Computed values

Compound, Symmetry, Case, Method, Remark, Result
In7GaSe5S3, Pm, "sheet, 1 layer", HISS, -, conduction-band effective mass 0.22 m0
tantalum triselenide (TaSe3), P21/m, "yttrium substituting for tantalum (YTa) (site 2 of 2), substitution level 1/8", rVV10, -, density of electronic states g(E) within roughly 0.4 eV on either side of the Fermi level 0.235 states/eV per atom
P4 Pt1 Si4, P1, "boron substituting for silicon (BSi) (site 4 of 4), substitution level 1/16", HSE06 hybrid DFT, -, theoretical maximum gap around the Fermi energy 0.357 eV; theoretical highest occupied to lowest unoccupied eigenvalue gap 0.000 eV
Hf4 S4 Se1 Te3, P3m1, "phosphorus substituting for sulfur (PS) (site 2 of 4), substitution level 1/12", r2SCAN meta-GGA, -, density of electronic states g(E) within roughly 0.4 eV on either side of the Fermi level 0.220 states/eV per atom
HfZr2Ag, P4/mmm, "(110) surface, 11.1 Å film", SCAN+rVV10, doubtful, density of electronic states g(E) within roughly 0.2 eV on either side of the Fermi level 1.167 states/eV per atom
Hf1 N5 Ti3 Zr1, I4mm, "neutral titanium monovacancy (VTi) (site 1 of 3), 50-atom cell, μi = μi(pure element)", SG4, doubtful: it includes the strain energy of another functional's geometry, defect formation energy 2.85 eV
Hf1 Pt7(100) surface, I4/mmm, 3.9 Å thick film, r2SCAN meta-GGA, -, ⟨dNN⟩ 2.691 Å; z_max − z_min of the slab's atomic positions 1.984 Å; shortest interatomic distance 2.678 Å
Au1 Ba1 Sc1, P4/nmm, -, DFT (PBEsol), -, density of electronic states g(E) within roughly 0.4 eV on either side of the Fermi level 1.250 states/eV per atom
Li4 N6 Si2 Sr3, C2/m, "neutral interstitial copper atom (Cu_i), supercell of 45 atoms", WC, -, theoretical maximum gap around the Fermi energy 2.006 eV; theoretical highest occupied to lowest unoccupied eigenvalue gap 0.000 eV
In2 O8 Sn1 Te1(010) surface, Cmmm, 10.5 Å thick film, MACE-MPA-0 (machine-learned potential), -, surface energy per unit area 0.48 J/m^2
As1 Sc1 Zr2, Cmcm, -, MS1, -, density of electronic states g(E) within roughly 0.4 eV on either side of the Fermi level 0.829 states/eV per atom
Al2 Ga2 Yb1, I4/mmm, "neutral interstitial nitrogen atom (N_i), 25-atom cell, μi = μi(pure element)", HSE06 hybrid DFT, doubtful: it includes the strain energy of another functional's geometry, defect formation energy 0.41 eV